DFT results

When Mo(C6H6)2 adsorbed on a-Si3N4 surface bearing 4.3 NH2 groups and 4.3 NH groups per nm² (at a gas pressure of 10 Pa, in a 1.16 nm² simulation cell) is calculated with transition-state theory on ωB97M-V//r²SCAN+rVV10 (remark: not checked against measurements; a structure isn't fully relaxed; one patch of a glass that a learned potential made; the slab has a lower form), the lg θ_eq for molecular adsorption at 250 °C, with no reactions considered is -4.7.

We ran transition-state theory on optB88-vdW//r²SCAN+rVV10 on (cyclopentadienyl)tris(dimethylamido)hafnium adsorbed on a full inhibitor layer of butanethiol (bound by BuSH → C4H9* + S* + ½ H2; 2.7 per nm²) on bare tungsten(110) (at a gas pressure of 10 Pa, in a 1.48 nm² simulation cell) (remark: not checked against measurements; with estimated vibrations) and found that its lg θ_eq for molecular adsorption at 250 °C, with no reactions considered is -5.2.

When H2 adsorbed on a full inhibitor layer of bis(dimethylamino)dimethylsilane (bound by SiMe2(NMe2)2 + H* → SiC4H12N* + C2H7N; 1.7 per nm²) on amorphous HfO2 with 6.7×10¹⁴ OH/cm² (at a gas pressure of 10 Pa, in a 1.19 nm² simulation cell) is calculated with transition-state theory on rev-vdW-DF2//r²SCAN+rVV10 (remark: r2SCAN+rVV10 missed its lab check on layers' densities and losses; one patch of a glass that a learned potential made), the lg θ_eq for molecular adsorption at 250 °C, with no reactions considered is -7.0.

We ran transition-state theory on HSE06-D3(BJ)//r²SCAN+rVV10 on tetrakis(dimethylamido)hafnium adsorbed on a full inhibitor layer of 3-hexyne (bound by hexyne + H* → C6H11*; 2.7 per nm²) on amorphous TiO2 with 4.1×10¹⁴ OH/cm² (at a gas pressure of 10 Pa, in a 1.46 nm² simulation cell) (remark: not checked against measurements; one patch of a glass that a learned potential made; with estimated vibrations) and found that its lg θ_eq for molecular adsorption at 250 °C, with no reactions considered is -9.5.

We ran transition-state theory on rev-vdW-DF2//r²SCAN+rVV10 on tetrakis(dimethylamido)hafnium adsorbed on a full inhibitor layer of 1-octanethiol (bound by OctSH → C8H17S* + ½ H2; 6.1 per nm²), less one molecule per cell, on bare copper(111) (at a gas pressure of 10 Pa, in a 1.48 nm² simulation cell) (remark: not checked against measurements; with estimated vibrations) and found that its lg θ_eq for molecular adsorption at 250 °C, with no reactions considered is -11.0.

When RuO4 adsorbed on a full inhibitor layer of acetic acid (bound by AcOH → C2H3O2* + ½ H2; 7.6 per nm²) on bare ruthenium(0001) (at a gas pressure of 10 Pa, in a 1.57 nm² simulation cell) is calculated with transition-state theory on rev-vdW-DF2//r²SCAN+rVV10 (remark: not checked against measurements; each molecule is taken to wait as the bound ion; the adsorbed precursor is ionized, so this holds only at about one per cell; with estimated vibrations), the lg θ_eq for molecular adsorption at 250 °C, with no reactions considered is -2.2.

When bis(ethylbenzene)molybdenum adsorbed on a full inhibitor layer of (dimethylamino)trimethylsilane (bound by SiMe3(NMe2) + H* → SiC3H9* + C2H7N; 2.8 per nm²) on amorphous SiO2 with 4.1×10¹⁴ OH/cm² (at a gas pressure of 10 Pa, in a 1.45 nm² simulation cell) is calculated with transition-state theory on HSE06-D3(BJ)//r²SCAN+rVV10 (remark: not checked against measurements; one patch of a glass that a learned potential made; the slab has a lower form; with estimated vibrations), the lg θ_eq for molecular adsorption at 250 °C, with no reactions considered is -8.1.

When aniline adsorbed on Cu2O(100) with bridging OH at an areal density of 5.6/nm², standing in for copper's native oxide (at a gas pressure of 10 Pa, in a 1.43 nm² simulation cell) is calculated with transition-state theory on rev-vdW-DF2//r²SCAN+rVV10 (remark: not checked against measurements), the lg θ_eq for molecular adsorption at 250 °C, with no reactions considered is -6.7.